The Ti-O pair (Ti on Co's site and interstitial O) in Co (space group Fm-3m) (108-site supercell, 1.83 Å apart, sharing 3 host neighbours, O beside 3 Co) was studied in r²SCAN, where its shortest O-Co distance equals 1.81 Å.